First-principles data

Calculations on Ti on Si's site at the threading edge (a-type) dislocation in SiC in P63mc (4H polytype, Burgers vector 1/3⟨11-20⟩, line along [0001], glide plane (1-100), lowest core structure found, one defect per 10.1 Å of line) with r²SCAN yield a d_min(Ti–X) in bulk, X = any neighboring atom, charge state 0 of 2.00 Å, a Löwdin atomic charge on Ti in the bulk (q = 0) of 1.18 e and a relaxation volume Ω_rel in the bulk for charge state 0 of 5.3 Å³.